Calculated properties

crystal; space group; case; functional; surface energy γ [J/m²]
Ca₂AsI(101̄4) slab; R3̄m; -; r²SCAN+rVV10; 0.53
Mg₂Ir₆B (magnesium iridium boride); Fm3̄m; (100) face; r2SCAN; 2.54
PbPdF₄ (lead palladium fluoride); I4/mcm; (211) face; r2SCAN; 0.41
Nb₂Si (niobium silicide); I4/mcm; (312) face; r2SCAN; 2.58
GdPt₃Si (gadolinium platinum silicide); P4mm; (001) face; r²SCAN+rVV10; 1.78
alpha-quartz-type GaAsO4; P3121; (01-12) surface; r2SCAN; 0.75
orthorhombic TmVO₃(001) slab; -; -; r2SCAN; 1.76
V2SnC MAX phase; P63/mmc; (10-12) surface; r2SCAN; 1.59